Calculations on a Rh_Co center in ScHfRuCo (space group F4̄3m) (1/8 substitution) with DFT-r2SCAN yield a spin polarisation near the Fermi level of 21.74 % and a largest spin moment on one atom of 1.114 μB. Calculations on a Pd_Au center in NiAu₂ (space group I4/mmm) (1/18 substitution) with DFT-PBEsol (remark: doubtful) yield a spin polarisation near the Fermi level of -7.66 % and a net spin moment of the cell of 0.640 μB. Calculations on In substituting for Ga in Ni2GaGeO6 (space group R3) (1 in 4) with DFT-HSE06 yield a spin polarisation near the Fermi level of 100 % and a net spin moment of the cell of 12 μB. Calculations on a (110)-oriented Fe₂IrAl₃ surface (space group P4/mmm) (4.1 Å thick layer) with mBEEF yield a spin polarisation near the Fermi level of -37.60 % and a largest spin moment on one atom of 2.412 μB. With DFT-PBEsol, we obtain for a (100)-oriented ErRu₂Si₂ surface (space group I4/mmm) (6.2 Å thick layer) a spin polarisation near the Fermi level of -64.02 % and a largest spin moment on one atom of 2.585 μB. Calculations on the (10-10) surface of Nb2Cu3Al (space group P63/mmc) (12.8 Å film) with HSE12s (remark: doubtful) yield a spin polarisation near the Fermi level of -29.83 %. With DFT-PBEsol, we obtain for the (001) surface of FeCu8 (space group I4/mmm) (3.5 Å film) (remark: not the ground state) a spin polarisation near the Fermi level of -59.31 % and a largest spin moment on one atom of 2.930 μB. Calculations on Sc5Co4Sn (space group P4/mmm) with HSE12s (remark: doubtful) yield a spin polarisation near the Fermi level of -2.58 % and a largest spin moment on one atom of 1.670 μB. With DFT-r2SCAN, we obtain for a Pb_Mn center in L12 MnPt₃ (1/8 substitution) a spin polarisation near the Fermi level of 13.25 %, a net spin moment of the cell of 32.12 μB and a largest spin moment on one atom of 4.192 μB. Calculations on Al substituting for Ge (next to 6 Fe and 3 Ta) in TaFeGe (space group P-62m) (16.7% Al) with optB88-vdW yield a spin polarisation near the Fermi level of 8.73 % and a largest spin moment on one atom of 1.384 μB. Calculations on a (100)-oriented KMnTe₂ surface (space group I4̄m2) (6.4 Å thick layer) with DFT-PBEsol (remark: doubtful) yield a spin polarisation near the Fermi level of 65.75 %. With DFT-HSE06, we obtain for the (010) surface of FePt3Ni4 (space group Immm) (5.6 Å film) (remark: doubtful) a spin polarisation near the Fermi level of -5.89 %. With r²SCAN+rVV10, we obtain for a (100)-oriented BaMnFeAs₂ surface (space group I4̄m2) (7.9 Å thick layer) (remark: doubtful) a spin polarisation near the Fermi level of 12.82 %. Calculations on a (010)-oriented MnCoB₂ surface (space group Pmc2₁) (4.0 Å thick layer) with DFT-PBEsol (remark: doubtful) yield a spin polarisation near the Fermi level of -21.44 %. With DFT-PBEsol, we obtain for a Rh_Ir center in Ir₄Cu₃O₁₂ (space group Im3̄) (1/8 substitution) (remark: doubtful) a spin polarisation near the Fermi level of 1.33 % and a net spin moment of the cell of 1.359 μB. With DFT-HSE06, we obtain for a (100)-oriented MnFe₂Ni₃ surface (space group P4/nmm) (3.5 Å thick layer) (remark: doubtful) a spin polarisation near the Fermi level of 16.73 %.